{"formula": "In3CsSb2Te2", "sg": "I-4m2", "xc": "G0W0 from r2SCAN (with r2SCAN's spin-orbit coupling added)", "computed direct bandgap Eg,dir (G0W0 with SOC) [eV]": 0.84, "computed offset of the smallest direct gap above the band gap in G0W0 with SOC [eV]": 0.00}